CH2CNC adsorbed on the Rh(111) surface by rev-vdW-DF2 -> shortest C–Rh bond length between adsorbate and surface 1.95 Å, shortest N–Rh bond length between adsorbate and surface 2.23 Å, maximum C-N bond length within the adsorbate 1.39 Å, C-C bond length of the adsorbed species 1.45 Å, intramolecular C–H bond length of the adsorbed species 1.10 Å